Computed values

Formula & Case & Functional & Remark & Maximum cross-section σ$_{max}$ of the 1st of 2 O K-edge absorption peaks [Mb] & Cross section at the 2nd of 2 maxima in the O K-edge NEXAFS [Mb] \\
\hline
amorphous In-Zn oxide (In:Zn = 5:1) & O atom (neighbours Zn at 2.09 Å (which has 4 O), In at 2.11 Å (5 O), Zn at 2.15 Å (5 O), In at 2.17 Å (6 O)), defect-free, quenched sample 3, 1 eV broadening, energy scale calibrated to ZnO's measured peak & LAK with a full core hole on r2SCAN geometries & not checked against measurements; a learned potential made the glass & 0.91 & 0.94 \\